Computed values

Compound & Space group & Method & Result \\
\hline
BiCu16Hg7InSi7Te32 & P-42m & HSEsol & magnetic moment 0.0 μB/atom \\
tetragonal LiIn$_2$SbTe$_2$ & I-4m2, tetragonal & r²SCAN+rVV10 & bulk modulus 33 GPa \\